DFT results

HISS predicts that the (100) surface plane of Mn4UP2 (P4_2/mnm, tetragonal) (slab thickness = 10.4 Å) (remark: doubtful) has an electronic DOS in a window of about ±0.2 eV centered on the Fermi energy of 0.264 states/eV per atom.

GGA-PBEsol predicts that a film with its surfaces parallel to the (10-10) planes of Zn6Pt3Sr2 (approximately 13 Å thick, indexed in the ordered unit cell, with Ag on the outermost Pt sites) has an electronic DOS in a window of about ±0.2 eV centered on the Fermi energy of 0.424 states/eV per atom.

BEEF-vdW gives the (100) surface of BaPtGe3 (I4mm) (9.1 Å film) (remark: doubtful) an electronic DOS in a window of about ±0.2 eV centered on the Fermi energy of 0.401 states/eV per atom.

HSE predicts that SnTa4C2As (P-6m2, hexagonal) has an electronic DOS in a window of about ±0.2 eV centered on the Fermi energy of 0.317 states/eV per atom.

SOGGA gives HfNb2Sn (P21/m) an electronic DOS in a window of about ±0.2 eV centered on the Fermi energy of 0.856 states/eV per atom.

LDA gives PtSe4 (P21/c) an electronic DOS in a window of about ±0.2 eV centered on the Fermi energy of 0.336 states/eV per atom.

mBEEF predicts that a film with its surfaces parallel to the (10-10) planes of AlPd6La2 (approximately 10 Å thick, indexed in the ordered unit cell, with Y on the outermost La sites) has an electronic DOS in a window of about ±0.2 eV centered on the Fermi energy of 0.389 states/eV per atom.

mBEEF gives the (100) surface plane of Pd4Ge (Cmmm, orthorhombic) (slab thickness = 8.0 Å) an electronic DOS in a window of about ±0.2 eV centered on the Fermi energy of 0.384 states/eV per atom.

HSE gives the (100) surface of NbMo4 (I4/m) (10.6 Å film) an electronic DOS in a window of about ±0.2 eV centered on the Fermi energy of 0.702 states/eV per atom.

r²SCAN gives the (100) surface of Au2Zn2In (I4/mmm) (9.2 Å film) an electronic DOS in a window of about ±0.2 eV centered on the Fermi energy of 0.326 states/eV per atom.

HSE gives the (100) surface plane of SnNb5 (Cmmm, orthorhombic) (slab thickness = 4.6 Å) an electronic DOS in a window of about ±0.2 eV centered on the Fermi energy of 0.547 states/eV per atom.

HSE gives the (100) surface plane of Sn2IrRhBa (I-4m2, tetragonal) (slab thickness = 4.4 Å) an electronic DOS in a window of about ±0.2 eV centered on the Fermi energy of 0.546 states/eV per atom.